N adatom on Ir(111) already carrying 3.9 NH species/nm², surface cell area 1.03 nm² / optB88-vdW//rev-vdW-DF2 (remark: the same calculation in rev-vdW-DF2 missed its lab check on clean surfaces; the layer rearranges into a lower form than its reference; the search may have missed a lower arrangement of the layer) / E_f (vs. NH₃(g), H₂(g)): 0.78 eV / change in adsorption energy relative to the clean surface (positive = weaker binding): 0.27 eV
Si(O)H(OH) → SiH(OH) + O (gas phase) / r²SCAN-D4//ωB97X-D3(BJ) (remark: not checked against measurements) / bond dissociation energy (BDE) at 0 K: 6.46 eV